clean (100) surface of TiN, MoCl5 adsorbed on a full inhibitor layer of acetylacetone (enol) (bound by Hacac → C5H7O2* + ½ H2; 3.4 per nm²), 1.78 nm² cell / transition-state theory on optB88-vdW//r2SCAN+rVV10 (remark: not checked against measurements; each molecule is taken to wait as the bound ion; the adsorbed precursor is ionized, so this holds only at about one per cell; with estimated vibrations) / Arrhenius desorption activation energy of the intact molecule at 400 °C 2.00 eV / log10(k_des/s⁻¹) for molecular desorption at 250 °C -2.4 / log10(k_des/s⁻¹) for molecular desorption at 400 °C 1.9 / log10(k_des/s⁻¹) for molecular desorption at 550 °C 4.6
ordered Hf0.5Zr0.5O2 [Pc], nitrogen at the oxygen position, polar orthorhombic phase, Hf and Zr in alternate (001) planes, charge +3, at a 3-fold site of O, C1 symmetry, atom: the defect's N, with 2 O, 1 Zr and 2 Hf as neighbours / DFT-r2SCAN (remark: the structure may be metastable in r2SCAN) / highest local vibrational mode (LVM) frequency with only this atom allowed to move 799 cm^-1 / middle principal Einstein frequency of the atom with the rest of the lattice held fixed 696 cm^-1 / Einstein-oscillator wavenumber ν̃_E for one atom vibrating along its axis of smallest force constant in an otherwise rigid lattice 474 cm^-1
bare Ru(0001), Mo atom (bonded to 5 C, and to 4 Ru of the surface) of intact adsorbed Mo(C6H6)2, coverage 0.99 per nm² / RPBE ΔSCF on r2SCAN+rVV10 geometries (remark: not checked against measurements; partly dissociated, with a bond stretched by over 18%; at best metastable, as a reacted form is lower; less sure for a transition metal in a compound) / shift in Mo 3d5/2 core ionisation energy (binding energy plus adsorbate-free surface work function) relative to molybdenum attached to 12 C in Mo(C6H6)2 gas 0.19 eV
amorphous TiO2 with 4.1 OH per nm², reaction O-[C3H9Si]* + Ti(NMe2)4 → O-Ti(NMe2)3* + [C3H9Si]NMe2 (Ti(NMe2)4 = tetrakis(dimethylamido)titanium) at a full inhibitor layer of (dimethylamino)trimethylsilane (bound by SiMe3(NMe2) + H* → SiC3H9* + C2H7N; 3.4 per nm²), 1.46 nm² cell / rev-vdW-DF2//r2SCAN+rVV10 (remark: not checked against measurements; one patch of a glass that a learned potential made) / ΔE_r for forming the adsorbed products from the non-interacting reactants 0.66 eV
the gas-phase reaction MoCp(CO)2(NO) → Mo(CO)2(NO) + Cp / ωB97M(2)//PBE0-D3(BJ) (remark: not checked against measurements; far from the other functionals) / enthalpy of bond dissociation at 298 K 539.2 kJ mol⁻¹
AlPdLi2 [F-43m], r2SCAN structure / r2SCAN + spin-orbit coupling + Boltzmann transport with a constant mean free path (remark: not checked against measurements) / transverse orbital magnetoresistance Δρ/ρ at Bλ = 100 T nm (averaged over three axes) 0.42 % / transverse orbital magnetoresistance Δρ/ρ at Bλ = 1000 T nm (averaged over three axes) 18 % / longitudinal orbital MR ratio [ρ(B) − ρ(0)]/ρ(0) at Bℓ = 100 T nm, three-axis mean 0.17 % / longitudinal orbital MR ratio [ρ(B) − ρ(0)]/ρ(0) at Bℓ = 1000 T nm, three-axis mean 6.1 %
surface reaction SiH2(ads) → SiH(ads) + H(ads) on Co/Si-terminated CoSi(100) with 12.8 Si adatoms per nm², 1.17 nm² cell / harmonic transition-state theory on optB88-vdW//rev-vdW-DF2 (remark: the same calculation in rev-vdW-DF2 missed its lab check on clean surfaces' barriers; the surface itself rearranges; the layer rearranges into a higher form than its reference, and a lower one may exist) / log10 of the backward rate constant in site⁻¹ s⁻¹ at 300 °C and unit coverages 9.5
gas-phase reaction Si(nPr)Cl3 + H2O → SiCl3(OH) + C3H8 / PBE0-D3(BJ) / 298 K reaction enthalpy -79.1 kJ mol⁻¹ / reaction entropy at 298 K and 1 bar 19 J/(mol K)